{"compound": "Cu18Au6TlTe", "space_group": "Amm2", "method": "r2SCAN", "highest vibration at Γ, without the longitudinal shift [cm⁻¹]": 215}
{"compound": "Hf8N", "space_group": "P2/m", "method": "r2SCAN", "highest vibration at Γ, without the longitudinal shift [cm⁻¹]": 535}
{"compound": "tetragonal niobium monosulfide (NbS)", "space_group": "P4/nmm, No. 129", "method": "r2SCAN+rVV10", "highest vibration at Γ, without the longitudinal shift [cm⁻¹]": 310}